Formula  Symmetry  Case  observed  Theory  Result
ZrPtSi  Pnma  strained +2.25% in shear between [100] and [001]  -  PET-OMat-S (machine-learned potential)  strain energy E_s 2.567 meV per atom; stress in shear 2.204 GPa
Ba2HfTiSe6  P-3m1  -  -  PBE+SOC  DOS within ~0.2 eV of E_F 0.270 states/eV per atom
SiGe  P3m1  -  -  GFN1-xTB (tight binding)  effective mass of electrons 0.32 m_0
Ba2HfZrO6  P4/mmm  at 4.5 GPa  -  PBEsol  theoretical E_gap 3.33 eV
ScVPSb  P63mc  -  -  PBE  volume per atom 18.7 Å³ per atom
HfNbN2  P4/mmm  -  -  PBE  E_f -1.36 eV/atom
anatase hafnium dioxide  -  -  HfO2 (phase not stated): band gap = 6.0 eV (gate dielectric)  HSE06@PBE  theoretical E_gap 6.29 eV
MnFeGaAs  P21  +1.5% biaxial strain in the (010) plane  -  PET-OMat-S (machine-learned potential)  strain energy E_s 3.773 meV per atom; average in-plane stress (tensile positive) 2.976 GPa